Crystal  System  Theory  Remark  Mo 3d5/2 BE (vs. E_F, one-point calibration to experiment) [eV]  Mo 3d5/2 core-level shift with respect to the substrate line [eV]
Mo(110) surface with a 1/2 ML (2×1) oxygen overlayer in threefold sites  surface Mo atom (bonded to O and 10 Mo, and to O of the adsorbate; 1.1 Å below the adsorbate-free surface's top heavy atom) beside reacted AlMe2(OiPr) (split into C4H10AlO (on Mo and O) and CH3 (on Mo)), surface coverage 0.89 nm⁻²  RPBE ΔSCF on r²SCAN+rVV10 geometries  its lab check passed, but had no case like this; other products may be lower  227.95  0.06